First-principles data

[DFT-PBEsol] TaN (P-62m), ε-phase structure, in tension along [0001], other stresses relaxed: σ_true (tension, ε = 15%) = 57.1 GPa, σ_true (tension, ε = 17.5%) = 62.1 GPa